First-principles data

compound & case & functional & remark & net Bader charge of the silver atom in the ground state [e] & Bader charge on Ag in the core-hole state, including the charge of the hole [e] & initial-state Ag 3d5/2 CLS range over like atoms (max − min) [eV] \\
\hline
bare (111)-oriented silver surface & surface Ag atom (bonded to 9 Ag, and to Cl of the adsorbate; level with the adsorbate-free surface's top heavy atom; one of 7 alike) beside the adsorbed product of the step MoCl5 → MoCl4* + Cl*, coverage 0.87 per nm² & r2SCAN on r2SCAN+rVV10 geometries & may be in another magnetic state; the product may have lower forms & 0.13 & 0.57 & 0.14 \\